rigid-ion Morse (force field) run on Ti2GeO6 (C222) (remark: doubtful: the cell and its end members may not have kept one structure) finished: energy of mixing from TiO2 and GeO2 in the P6222 structure = 0.876 meV/atom